gaseous SiMe2F(NHSiMe3), name: fluorodimethyl(trimethylsilylamino)silane; binary-encounter-Bethe (BEB) theory on Hartree-Fock orbitals with an ωB97M-V threshold (remark: not checked against measurements); electron-impact total ionization cross section (TICS) at 70 eV: 22.7 Å²; electron-impact total ionization cross section (TICS) at 100 eV: 22.2 Å²; electron-impact total ionization cross section (TICS) at 200 eV: 17.8 Å²; electron-impact total ionization cross section (TICS) at 500 eV: 10.4 Å²; electron-impact total ionization cross section (TICS) at 1000 eV: 6.34 Å²
gaseous ZnEt(tBu), name: (tert-butyl)(ethyl)zinc; binary-encounter-Bethe (BEB) theory on Hartree-Fock orbitals with an ωB97M-V threshold (remark: not checked against measurements); electron-impact total ionization cross section (TICS) at 70 eV: 19.4 Å²; electron-impact total ionization cross section (TICS) at 100 eV: 18.9 Å²; electron-impact total ionization cross section (TICS) at 200 eV: 15.3 Å²; electron-impact total ionization cross section (TICS) at 500 eV: 9.21 Å²; electron-impact total ionization cross section (TICS) at 1000 eV: 5.70 Å²
gaseous HfCp2Br2, name: dibromobis(cyclopentadienyl)hafnium; binary-encounter-Bethe (BEB) theory on Hartree-Fock orbitals with an ωB97M-V threshold (remark: not checked against measurements; Hartree-Fock's electronic state may differ from DFT's); electron-impact total ionization cross section (TICS) at 70 eV: 32.5 Å²; electron-impact total ionization cross section (TICS) at 100 eV: 31.2 Å²; electron-impact total ionization cross section (TICS) at 200 eV: 24.3 Å²; electron-impact total ionization cross section (TICS) at 500 eV: 14.1 Å²; electron-impact total ionization cross section (TICS) at 1000 eV: 8.51 Å²
gaseous AlCl(OH), name: chloro(hydroxo)aluminium; binary-encounter-Bethe (BEB) theory on Hartree-Fock orbitals with an ωB97M-V threshold (remark: not checked against measurements); electron-impact total ionization cross section (TICS) at 70 eV: 7.74 Å²; electron-impact total ionization cross section (TICS) at 100 eV: 7.44 Å²; electron-impact total ionization cross section (TICS) at 200 eV: 5.82 Å²; electron-impact total ionization cross section (TICS) at 500 eV: 3.38 Å²; electron-impact total ionization cross section (TICS) at 1000 eV: 2.04 Å²